{"formula": "chromium(III) oxychloride", "sg": "No. 59", "case": "element: Cr", "xc": "r²SCAN+U (U by linear response)", "r2SCAN bandgap with only the r2SCAN-derived Hubbard U [eV]": 3.18, "measured": "band gap 2.8 eV (bulk)"}
{"formula": "Si: silicon with 3 Si added, in charge state +2, structure cb96c0", "xc": "PBEsol", "net change in energy since the start [eV]": 1.50}
{"formula": "fourfold vacancy in polar HfO2 at Δμ(O) = −4.15 eV", "xc": "HSE06", "remark": "Fermi level 2 eV below the conduction edge", "ΔE_form [eV]": 2.19}
{"formula": "PON", "sg": "I212121", "xc": "HSE06", "calculated Eg (direct) [eV]": 7.25}
{"formula": "CN|Si1Ge2Si1|H at +0.5% strain with 16×10¹² electrons per cm²", "xc": "LDA (charged gate)", "Vg [V]": -2.22, "capacitance-equivalent thickness t_CET [nm]": 1.75}
{"formula": "ZnIn2S4", "sg": "P21/m", "xc": "r²SCAN+rVV10", "calculated band-gap energy [eV]": 1.9, "measured": "ZnIn2S4 (phase not stated): band gap 2.6 eV (single crystal, photoelectric measurements)"}
{"formula": "TbIn(PO4)2", "sg": "No. 119", "xc": "r²SCAN", "position of the strongest Raman peak above 50 cm⁻¹ [cm⁻¹]": 1010, "Raman scattering efficiency of the strongest peak above 50 cm⁻¹ [10⁻⁹ per cm and steradian]": 42.7, "total Raman scattering efficiency above 50 cm⁻¹ (excluding LO modes) [10⁻⁹ per cm and steradian]": 149.5, "area fraction of the strongest peak in the Raman spectrum [%]": 29, "ω_max(Γ) without LO-TO splitting [cm⁻¹]": 1077}
{"formula": "(121) intermetallic Pd4Hg surface", "sg": "No. 87", "xc": "PET-MAD, on a structure that it relaxed and DFT didn't", "oxygen adatom adsorption energy Ead predicted by an ML potential on its own relaxed structure [eV]": 1.37, "adsorption energy E_ads of OH (structure optimized and energy computed with a machine-learning interatomic potential) [eV]": 0.43, "ΔE_ads(O) − ΔE_ads(OH) (MLIP energies, MLIP-relaxed geometry) [eV]": 0.94}